Computed values

| compound | space group | system | functional | result |
|---|---|---|---|---|
| Co₃As₂O₆ | I-43m, No. 217 | gap: HSE06, wavelength: 589, thickness: 500 | an independent-particle absorption spectrum (r2SCAN+U, shifted to HSE06's gap) | calculated height of the onset of absorption above the band gap 0.04 eV; spread of the onset of absorption between polarisations 0.08 eV; absorption coefficient at 589 nm 0.00 per μm; limiting solar efficiency of a film 500 nm thick 0.2 %; refractive index at 589 nm 1.93; birefringence at 589 nm 0.003 |
| defect chalcopyrite ZnIn₂Te₄ | - | - | DFT-r2SCAN | volume 34.3 Å³/atom |